Simulation summary

Calculations on Cl substituting for Si at the coincidence interface of Si-terminated CoSi2(111) with Ti(0001) (substituting on the most open Si site, one solute atom per 0.86 nm², matched at 7:12 surface cells, rotated by 10.9°, Ti strained by -2.2% and -2.2%) with r2SCAN meta-GGA (remark: not checked against measurements; an idealized interface, with no sites tried inside the Ti; the partner has distorted; the host has moments that may be an artifact; the interface was relaxed in a higher electronic state) yield a segregation energy from a substitutional site in bulk CoSi2 (negative if bound) of 0.10 eV. Calculations on Cl substituting for Co at the coincidence interface of Si-terminated CoSi2(111) with Ta-terminated WC-type TaN(0001) (1 solute per 0.86 nm², 7:12 surface unit cell match, twist angle 10.9°, TaN strain -2.2% and -2.2%) with RPBE (remark: not checked against measurements; an idealized interface, with no sites tried inside the TaN; the solute relaxes over 1 Å off that site) yield a segregation energy from a substitutional site in bulk CoSi2 (negative if bound) (most stable site) of -0.56 eV. With RPBE, we obtain for Sb substituting for Si at the Σ9 (221)[1-10] symmetric tilt grain boundary in fluorite CoSi2 (1 solute atom per 1.27 nm²) (remark: not checked against measurements) a segregation energy from a substitutional site in bulk CoSi2 (negative if bound) (most stable site) of -0.60 eV. With DFT (PBEsol), we obtain for substitutional As on the Si site at the Si-terminated CoSi2(111)/Ru(0001) coincidence interface (0.86 nm² of interface per solute atom, supercell with 7:13 surface cells, rotation angle 5.2°, in-plane strains in Ru of 2% and 2%) (remark: not checked against measurements; an idealized interface, with no sites tried inside the Ru) a segregation energy from a substitutional site in bulk CoSi2 (negative if bound) (most stable site) of -0.23 eV.